| formula | symmetry | system | functional | remark | result |
|---|---|---|---|---|---|
| reaction Ru(Me-amd)2(CO)2* + H* → Ru(Me-amd)(CO)2* + HMe-amd* on Ru/Si-terminated CsCl-type RuSi(110) | - | HMe-amd: N,N'-dimethylacetamidine, Me-amd: N,N'-dimethylacetamidinate | harmonic transition-state theory on rev-vdW-DF2 | this method missed its lab check on barriers; the saddle is only one stage's, and another may be higher; DFT didn't follow the whole path | log10(kf/s⁻¹) at 200 °C, per site at unit coverages 7.5; log10(kf/s⁻¹) at 300 °C, per site at unit coverages 8.3; log10(kf/s⁻¹) at 400 °C, per site at unit coverages 8.8; log10 kb (s⁻¹ per site, unit coverages) at 300 °C -9.9 |
| unsupported (0001) nanosheet of 6 cation layers taken from the wurtzite polymorph of ZnO (P6_3mc) | - | 2 H⁺ on the negative surface balanced by as many NH₂⁻ on the positive surface, adsorbed in a 36 Å² (2×2) cell | PBEsol on r2SCAN+rVV10 geometries | not checked against measurements | surface energy σ (mean of both faces, relative to the crystal and free NH3 at 0 K) 0.57 J/m²; ΔE vs. bulk WZ (P63mc) + free NH₃ at 0 K 107.4 meV per cation |
| Al grown pseudomorphically on the clean MgO(100) surface | - | - | r2SCAN+rVV10 in VASP | this method missed its lab check on wetting | per-atom atomization energy of the first adsorbed monolayer, to free atoms and the bare substrate 2.81 eV |
| surface decomposition of CHNH₂* to CNH₂* + H* on the Al termination of Al₃Ta(110) | - | - | RPBE//rev-vdW-DF2 | the top lies below the separated reactants or products | forward barrier Ea,fwd, referenced to the adsorbed reactant 0.78 eV |
| ZrSi2 | Cmcm | off-center H on Si's site, the 4c Si site whose nearest neighbor is Si at 2.39 Å | r2SCAN + defect scattering theory | not checked against measurements; may not be converged with the cell's size; another form has nearly the same energy | Tr(Δρ0)/(3c) (c → 0) 22.6 μΩ cm per at.%; specific residual resistivity along the a axis (dilute limit) 17.9 μΩ cm per at.%; specific residual resistivity along the b axis (dilute limit) 35.5 μΩ cm per at.%; specific residual resistivity along the c axis (dilute limit) 14.6 μΩ cm per at.% |
| titanium | #194 | vacancy-trapped fluorine, vacancies in thermal equilibrium, F₂ partial pressure of 1 bar, neglecting compound formation | PBEsol on rescaled r2SCAN geometries | not checked against measurements; beyond the dilute limit, so only a formal value | log₁₀ ceq (dissolved F atoms per host atom, T = 100 °C) 23.0; log₁₀ ceq (dissolved F atoms per host atom, T = 400 °C) 11.2; log₁₀ ceq (dissolved F atoms per host atom, T = 800 °C) 5.8 |
| a-In-Ga-O (cation ratio In:Ga = 1:5) | - | O atom (bonded to 1 In and 3 Ga; 2.61 Å from the defect) at an O vacancy holding one H (charge +1; as H on metal; the missing O was bonded to 1 In and 2 Ga; nearest metals Ga at 1.8 Å, In at 2.2 Å, Ga at 2.3 Å, Ga at 3.4 Å and Ga at 3.7 Å) | r2SCAN | such values missed their lab check; a learned potential made the glass | ¹⁷O C_Q 2.35 MHz; asymmetry parameter η of the electric field gradient tensor 0.71 |
| hexagonal La2O3 | P-3m1 | Al on La's site, charge -1, spin 1/2, about Cs symmetry, nucleus: La with 7 O at 2.37 to 2.83 Å, 3.9 Å from the atom with the most spin | DD-PBE0 on HSE06 geometries | hardly checked against measurements for such a metal; the cell is far too small for this state; the orbital term is left out, and may be large; the isotropic part lacks core polarization | isotropic hyperfine constant a_iso of ¹³⁹La -10.3 MHz; b(¹³⁹La) (A∥ = a_iso + 2b) 3.46 MHz |